Computed values

compound; system; method; remark; result
amorphous oxide of In and Ga in the atomic ratio 2:1; "In atom (bonded to 6 O; 3.78 Å from the defect) at interstitial H (charge -1; as a hydroxyl; nearest metals Ga at 2.5 Å, In at 2.6 Å, In at 2.7 Å, Ga at 2.8 Å and In at 3.5 Å)"; LAK on r²SCAN geometries; "such values missed their lab check, which had only other elements; a learned potential made the glass; it may ionize in a larger cell; metals trap two of the electrons, and in HSE06 such forms are almost never as stable as charge +1"; quadrupole coupling C_Q of ¹¹⁵In -159 MHz
amorphous 10:1:1 indium-gallium-zinc oxide; "In atom (bonded to 6 O; 3.50 Å from the defect) at an O vacancy (charge 0; the missing O was bonded to 2 Ga and 1 Zn; nearest metals Ga at 1.5 Å, Ga at 1.7 Å, Zn at 2.1 Å, Ga at 3.2 Å and In at 3.5 Å)"; r²SCAN; "such values missed their lab check, which had only other elements; a learned potential made the glass; it may ionize in a larger cell"; "quadrupole coupling C_Q of ¹¹⁵In -233 MHz; field-gradient asymmetry η 0.24"
amorphous oxide of In and Zn in the atomic ratio 5:1; In atom (bonded to 4 O at 2.03 to 2.14 Å), sample 5, generated by quenching, no defect introduced; r²SCAN; "such values missed their lab check, which had only other elements; a learned potential made the glass"; "quadrupole coupling C_Q of ¹¹⁵In 284 MHz; field-gradient asymmetry η 0.64"
amorphous 4:1:1 indium-gallium-zinc oxide; "In atom (bonded to 6 O; 3.59 Å from the defect) at an O vacancy holding one H (charge -1; as H on metal; the missing O was bonded to 3 In and 1 Zn; nearest metals In at 1.9 Å, Zn at 2.2 Å, In at 2.3 Å, In at 2.5 Å and Ga at 3.2 Å)"; r²SCAN; "such values missed their lab check, which had only other elements; a learned potential made the glass; it may ionize in a larger cell; metals trap two of the electrons, and in HSE06 such forms are almost never as stable as charge +1"; "quadrupole coupling C_Q of ¹¹⁵In 195 MHz; field-gradient asymmetry η 0.34"